According to rVV10, YSeI (space group Pmmn, no. 59) (fixed YSI cell) (remark: without LO-TO splitting) has an ω_max(Γ) of 255 cm⁻¹.